| formula | space group | functional | maximum magnetic moment on an individual atom [Bohr magnetons] | magnetization [T] | modulus of the electron spin polarization P(E$_F$) [%] | energy of the lowest non-ferromagnetic order relative to the ferromagnetic state [meV per magnetic atom] |
|---|---|---|---|---|---|---|
| Mo$_2$O$_4$Sr | P4/mmm | r²SCAN | 0.74 | 0.00 | 0.00 | -51 |